Calculated properties

| Compound | Symmetry | Case | Method | Remark | Result |
|---|---|---|---|---|---|
| Li2PbGeS4 | I-42m | +2.4% uniaxial strain along [001] | DFT-r2SCAN | without LO-TO splitting | highest Γ-point phonon frequency 389 1/cm |
| Sc4Ga3N7 (scandium gallium nitride) | R3m | - | DFT-PBEsol | without LO-TO splitting | highest Γ-point phonon frequency 671 1/cm |
| CaZn2GaSi (calcium zinc gallium silicide) | I4mm | - | DFT-r2SCAN | - | compression modulus 73 GPa |
| YSc2InN4 (yttrium scandium indium nitride) | I-4m2 | (001) biaxial strain, ε = -2.4% | DFT-r2SCAN | - | strain energy Es 18.85 meV/atom; mean biaxial stress (tension positive) -10.24 GPa |
| KGaSiS4 | I-4 | - | DFT-PBEsol | - | C13 15.89 GPa; C33 31.87 GPa; C44 11.22 GPa; Poisson's ratio (Voigt–Reuss–Hill average) 0.265; longitudinal sound velocity vl (polycrystalline) 4.136 km/s; isotropic aggregate VS 2.337 km/s |
| Ta3Nb5Pt2 | Amm2 | - | DFT-r2SCAN | - | E_form -0.24 eV/atom |
| vacancy-ordered double perovskite cesium zirconium bromide | - | - | rev-vdW-DF2 | doubtful | harmonic mean of the directional hole effective masses 1.214 mₑ |
| ZrRuSn intermetallic | P-62m | - | optB86b-vdW | - | mean atomic volume 18.6 Å3/atom |
| Si3CGe2 | I-4m2 | -3.6% [110] uniaxial strain, lateral dimensions fixed | DFT-r2SCAN | - | frequency of the lowest Γ-point optical mode (negative values denote imaginary frequencies) 94.40 1/cm |
| Mg2Hg4Se3S3 | P1 | - | DFT-HSE06 | - | frequency of the highest optical mode at Γ in the computed cell 345.2 1/cm; excess enthalpy over a mechanical mixture of Cmc21 MgHg2S3 and Cmc21 MgHg2Se3 -5.602 meV/atom |
| ReMoS3Te | P3m1 | P = 1.5 GPa | r2SCAN+D3(BJ) | - | density of states within about 0.2 eV of the Fermi energy 0.378 states/eV per atom |
| Ge2TeSe4S2 | C2 | -2% uniaxial deformation along [010] | DFT-HSE06 | doubtful | calculated direct band gap 1.118 eV |
| K3AgCl4 (potassium silver chloride) | Cmmm | - | optB88-vdW | without LO-TO splitting | highest Γ-point phonon frequency 207 1/cm |
| Ba2CrNbSO5 | I4mm | - | LAK | not the ground state; doubtful: it includes the strain energy of another functional's geometry | E_form -2.72 eV/atom |
| RhPdZnAl intermetallic | P4mm | - | SOGGA | - | mean atomic volume 13.3 Å3/atom |
| Be2SSe | I-42d | P = 5 GPa | DFT-r2SCAN | without LO-TO splitting | highest Γ-point phonon frequency 667 1/cm |